According to PBEsol, L10 NiCu (space group P4/mmm) (-1.6% biaxial strain in the (001) plane) has a Fermi-surface average of vF of 3.086 10⁵ m/s, an energy relative to the unstrained structure of 3.620 meV per atom and a mean in-plane stress σ∥ (positive = tensile) of -3.562 GPa. According to r²SCAN, simple cubic Bi (remark: doubtful) has a Fermi-surface average of vF of 17.14 10⁵ m/s.